Computed values

* Ag2Al2SSe3 (space group C2): r²SCAN E_form -0.79 eV per atom
* Hf10MoWCu4 (space group Cmmm): GGA-PBEsol E_form -0.01 eV per atom
* GaAl4PAs4 (space group Imm2): r2SCAN+D4 (remark: doubtful: it includes the strain energy of another functional's geometry) E_form -0.59 eV per atom
* Pb2Sn2S3Se (space group R-3m): SOGGA (remark: doubtful: it includes the strain energy of another functional's geometry) E_form -0.48 eV per atom
* Pt7Ag4 (space group C2/m): HSE06 (remark: doubtful: it includes the strain energy of another functional's geometry) E_form -0.04 eV per atom
* Mg2Y2Pd8Sn3Pb (space group Cm): r²SCAN E_form -0.73 eV per atom
* ordered Ta1.5Nb0.5O5 (space group Pm): MACE-MPA-0 (machine-learned potential) E_form -2.89 eV per atom
* Hf2ReS3Se2Te (space group Cm): r2SCAN+rVV10 E_form -1.09 eV per atom